DFT results

When antimony incorporated on the phosphorus sublattice (Sb_P) in BaSiP2O8 (C2/m) (1 of 8 replaced) is calculated with HSE06 hybrid DFT, the energy of substitution is 5.94 eV. When titanium incorporated on the hafnium sublattice (Ti_Hf) in MgHf2Ni9 (P4/mmm) (1 of 8 replaced) is calculated with SCAN+rVV10 (remark: doubtful: it includes the strain energy of another functional's geometry), the energy of substitution is 0.19 eV. When arsenic incorporated on the tellurium sublattice (As_Te) in Cd3HgSe2Te2 (Cmm2) (1 of 8 replaced) is calculated with LAK (remark: doubtful: it includes the strain energy of another functional's geometry), the energy of substitution is 1.48 eV. When platinum incorporated on the palladium sublattice (Pt_Pd) in Pd2AuCu3 (P4/mmm) (1 of 8 replaced) is calculated with HSE06 hybrid DFT, the energy of substitution is 0.07 eV. When gold incorporated on the ruthenium sublattice (Au_Ru) (4-fold site) in MgRu6As4 (P-6m2) (1 of 18 replaced) is calculated with DFT (PBEsol), the energy of substitution is 0.60 eV. When tin incorporated on the gallium sublattice (Sn_Ga) in HfZr2Ga2 (P4/mbm) (1 of 12 replaced) is calculated with r2SCAN meta-GGA, the energy of substitution is 0.19 eV. We ran BEEF-vdW on hafnium incorporated on the calcium sublattice (Hf_Ca) (next to 6 As and 6 Cu) in Ca3Cu2Ni2As4 (P-3m1) (1 of 9 replaced) (remark: doubtful: it includes the strain energy of another functional's geometry) and found that its energy of substitution is 1.68 eV. When copper incorporated on the platinum sublattice (Cu_Pt) in ZrPtSi (P63mc) (1 of 12 replaced) is calculated with DFT (PBEsol), the energy of substitution is 1.56 eV. We ran BLYP+D3 on gold incorporated on the mercury sublattice (Au_Hg) in Mg2CdHgSe4 (I-42m) (1 of 4 replaced) (remark: doubtful: it includes the strain energy of another functional's geometry) and found that its energy of substitution is 1.52 eV. We ran DFT (PBEsol) on selenium incorporated on the sulfur sublattice (Se_S) in Ag2HgGeS4 (I-42m) (1 of 16 replaced) and found that its energy of substitution is 0.17 eV. When silicon incorporated on the gallium sublattice (Si_Ga) (site 3 of 3) in Ga3AlNP3 (Pmm2) (1 of 12 replaced) is calculated with DFT (PBEsol), the energy of substitution is 0.80 eV. We ran r2SCAN+rVV10 on chlorine incorporated on the nitrogen sublattice (Cl_N) in Mn6CN2 (P-31m) (1 of 6 replaced) and found that its energy of substitution is 2.84 eV.